First-principles data

Q: What does PBEsol ΔSCF on r²SCAN+rVV10 geometries give for a surface Al atom (bonded to 3 O, and to F of the adsorbate; 0.4 Å above the adsorbate-free surface's top heavy atom) beside intact adsorbed SiF2 on bare α-Al2O3(0001) (coverage 0.73 per nm²) (remark: its lab check passed, but had no case like this; partly dissociated, with a bond stretched by over 18%; its calibration, in a metal, may not carry over; at best metastable, as a reacted form is lower)?
A: The Al 2p3/2 binding energy (referenced to the vacuum level of the adsorbate-free surface, calibrated to one measured line) is 79.25 eV.